- Cu2FeO5B ludwigite: r2SCAN+U exchange splitting of the conduction band minimum 0.00 eV
- SrCu3Mn4O12 [Im-3]: HSE06 exchange splitting of the conduction band minimum 1.30 eV